MoSSe [P3m1] by r²SCAN+rVV10 → formation energy -0.90 eV per atom
Pt2Al3 [#164] by r2SCAN → volume 15.9 Å³ per atom
ordered Mg0.5Zn0.5O [#166] by PBE → hole mass (harmonic mean over directions) 1.103 m_e
Ta7WC6Si2 [#8] by LAK → density of states within about 0.4 eV of the Fermi level 0.339 states/eV per atom
LaYAl2O6 [#123] by SevenNet-l3i5 (machine-learned potential) → bulk modulus 198 GPa
W2SSe2Te [Cm] by r²SCAN+rVV10 (remark: doubtful: it includes the strain energy of another functional's geometry) → formation energy -0.53 eV per atom
LiNiOF [#129] by PBE+U → lattice constant a 2.955 Å, lattice constant c 16.52 Å
Ti3CoSi3Ge [#6] by r2SCAN (remark: doubtful: it includes the strain energy of another functional's geometry) → formation energy -0.48 eV per atom